Formula  Space group  Case  Functional  Remark  Result  expt.
monoclinic Mo$_3$WN$_2$  #12  -1% biaxial strain in the (010) plane  SevenNet-l3i5 (machine-learned potential)  -  volume 12.1 Å³ per atom  -
ZrCrMo4N6  P3m1  -  GGA-PBE  -  volume 10.2 Å³ per atom  -
tetragonal AgSr$_2$O$_4$  #139  +1.5% uniaxial strain along [100]  PET-OMat-S (machine-learned potential)  -  energy relative to the unstrained cell 1.755 meV/atom; uniaxial stress, positive in tension 2.423 GPa  -
Ga4PAs2Sb  R3m  +1% biaxial strain in the (0001) plane  GGA-PBEsol  -  volume 23.8 Å³ per atom  -
In2AlP2Sb  Imm2  -0.75% biaxial strain in the (100) plane  GGA-PBE  -  energy relative to the unstrained cell 1.166 meV/atom; mean in-plane stress, positive in tension -0.882 GPa  -
cubic SnMn$_2$V  #225  -  GGA-PBEsol  -  volume 13.1 Å³ per atom  -
trigonal Mn$_2$MgTe$_3$  #164  -  SevenNet-l3i5 (machine-learned potential)  -  energy of formation -0.33 eV per atom  -
triclinic Ti$_2$ZrHf$_3$N$_6$  #2  +1.6% biaxial strain in the (001) plane, other dimensions held  r²SCAN  -  density of states within about 0.4 eV of the Fermi level 0.377 states/eV per atom; energy relative to the unstrained cell 10.53 meV/atom; mean in-plane stress, positive in tension 9.194 GPa  -
Hf$_3$SSe$_5$  -  free-standing 2D crystal  GGA-PBE  -  electron affinity 4.95 eV  -
monoclinic AlCuAg$_2$  #8  Cm order with 100% unlike pairs  PBEsol+D3  -  density of states within about 0.4 eV of the Fermi level 0.272 states/eV per atom  -
Mo3WTaP5  P3m1  -1.6% (10-10) biaxial strain  GGA-PBEsol  -  density of states within about 0.2 eV of the Fermi level 0.399 states/eV per atom; energy relative to the unstrained cell 11.58 meV/atom; mean in-plane stress, positive in tension -7.872 GPa  -
monoclinic MoSTe  #8  +4.5% uniaxial strain along [001]  PBE+D3(BJ)  -  calculated smallest direct gap 0.861 eV  -
monoclinic InSc$_4$BN$_6$  #8  -  GGA-PBEsol  -  mean distance from the B site to its 6 nearest neighbours 2.121 Å  -
W2CrN3  P-6m2  at 4 GPa  DFT-LDA  -  density of states within about 0.2 eV of the Fermi level 0.627 states/eV per atom  -
trigonal Sn$_3$SiGe$_4$  #156  -1% biaxial strain in the (11-20) plane  GGA-PBE  -  lattice constant a 4.241 Å; lattice constant c 14.04 Å; density 5.066 g/cm³; mean distance to the nearest neighbour 2.562 Å; shortest distance from Ge to its first shell of neighbours 2.452 Å; longest distance from Ge to its first shell of neighbours 2.658 Å  -
rhombohedral AlInCdO$_4$  #160  +1.6% biaxial strain in the (11-20) plane, other dimensions held  GGA-PBEsol  -  energy relative to the unstrained cell 6.706 meV/atom; mean in-plane stress, positive in tension 5.645 GPa  -
rhombohedral HfTiCN  #160  -1.5% uniaxial strain along [0001]  r²SCAN  -  calculated band gap 0.00 eV  -
Hf3S4Se2  Cm  -1% biaxial strain in the (010) plane  PBE+D3(BJ)  -  calculated smallest direct gap 0.875 eV  -
hexagonal W$_2$TaB$_6$  #191  -  DFT-LDA  doubtful: it includes the strain energy of another functional's geometry  energy of formation -0.32 eV per atom  -
orthorhombic NbZr$_2$HfO$_8$  #25  -1% biaxial strain in the (001) plane  MACE-MPA-0 (machine-learned potential)  -  volume 11.2 Å³ per atom  -
Ga3Al3PAs5  P3m1  on the lattice of In3Al3PAs5  PBE+D3  -  hole mass (harmonic mean over directions) 0.101 m_e  -
alpha-trimagnesium diantimonide  -  -  HSEsol  -  calculated band gap 0.60 eV  band gap 0.82 eV (hexagonal)
TaWNi6  P-6m2  -  WC  doubtful: it includes the strain energy of another functional's geometry  energy of formation -0.22 eV per atom  -
Lu2ScAlO6  P4/mmm  -  GGA-PBE  -  volume 11.4 Å³ per atom  -
hexagonal V$_2$Sc$_3$Si$_3$  #193  -  GGA-PBE  -  net moment 0.00 μB per atom  -
hexagonal Cu$_2$TeSe  #187  at 6 GPa  GGA-PBE  -  lattice constant a 4.094 Å; lattice constant c 17.59 Å; density 6.510 g/cm³; mean distance to the nearest neighbour 2.419 Å; mean distance from the Te site to its first shell of neighbours 2.474 Å  -
hcp Ru  P63/mmc  +0.75% biaxial strain in the (10-10) plane  DFT-LDA  -  density of states within about 0.2 eV of the Fermi level 0.828 states/eV per atom; mean Fermi velocity 6.374 10⁵ m/s  -
thortveitite-type indium pyrosilicate  -  +3% biaxial strain in the (100) plane  DFT-LDA  -  energy relative to the unstrained cell 14.47 meV/atom; mean in-plane stress, positive in tension 6.656 GPa  -
trigonal ZrSi$_2$CGe$_2$  #156  -  r²SCAN  -  density of states within about 0.2 eV of the Fermi level 0.425 states/eV per atom  -
cubic scandium monoantimonide  #225  on the lattice of ScBi  rSCAN  -  calculated band gap 0.00 eV  -
GeSi11  P-4m2  +3.6% biaxial strain in the (001) plane  revPBE  -  volume 22.0 Å³ per atom  -
orthorhombic tellurium  #65  -  GGA-PBE  doubtful: it includes the strain energy of another functional's geometry  energy relative to the P3221 structure 37.80 meV/atom  -